DFT results

rev-vdW-DF2 run on reaction ZrBr* + H* → Zr* + HBr* on Al-terminated D023-ZrAl3(110) finished: Zr-Br distance in the transition state (breaking bond) = 4.97 Å, Br-H distance in the transition state (forming bond) = 1.48 Å, magnitude of the transition state's imaginary frequency (rigid slab) = 24 cm-1, net Bader charge on the adsorbate in the transition state = 0.46 e, zero-point correction to the forward barrier = -0.02 eV